With optB88-vdW//r2SCAN+rVV10, we obtain for MoO2Cl2 adsorbed on a full inhibitor layer of butanethiol (bound by BuSH + OH* → C4H9S* + H2O; 3.3 per nm²), less one molecule per cell, on OH-terminated amorphous HfO₂ (6.7 OH nm⁻²) (simulation cell cross-section 1.19 nm²) (remark: not checked against measurements; one patch of a glass that a learned potential made) a molecular ΔE_ads (negative for binding) of -1.20 eV.